| Crystal | Symmetry | Functional | Average of the 4 shortest interatomic distances from the Al site [Å] |
|---|---|---|---|
| ordered Al0.5Ga1.5O3 | Cm | PBE | 1.803 |